DFT results

the surface reaction BF* + H* → HF* + B* on the Ru(0001) surface was studied in RPBE//rev-vdW-DF2, where its activation energy relative to the separately adsorbed reactants equals 2.47 eV.
the N2H4* + Cl* → NH2NH* + HCl* step on the (110) surface of W was studied in r²SCAN+rVV10//rev-vdW-DF2 (remark: the same calculation in rev-vdW-DF2 missed its lab check), where its activation energy relative to the separately adsorbed reactants equals 1.69 eV.
the MoF6* + H* → MoF5* + HF* step on the (111) surface of Mo was studied in rev-vdW-DF2 (remark: this method missed its lab check; only an estimate, as no saddle converged; further bonds break past the saddle), where its activation energy relative to the separately adsorbed reactants equals 0.28 eV.
Within r²SCAN+rVV10//rev-vdW-DF2, the CHCHCHCHCCHO* + O* → CCHCHCHCCHO* + OH* step on the (211) surface of Ir (remark: the same calculation in rev-vdW-DF2 missed its lab check; a much lower path may exist) is found to have an activation energy relative to the separately adsorbed reactants of 2.62 eV.
amidine formation on Rh(111) via Me-amd(ad) + HCOOH(ad) → HMe-amd(ad) + HCOO(ad) (HMe-amd: N,N'-dimethylacetamidine, Me-amd: N,N'-dimethylacetamidinate) was studied in RPBE//rev-vdW-DF2, where its activation energy relative to the separately adsorbed reactants equals 0.53 eV.